Computed values

When V64MoSi31C32 in P-6m2 is calculated with DFT-r2SCAN, the mass density is 5.34 g/cm3, the signed distance to the hull of all other phases (positive above) is 54 meV per atom, the cohesive energy E_c is 5.99 eV atom⁻¹ and the DOS(E_F) is 0.52 per eV per atom.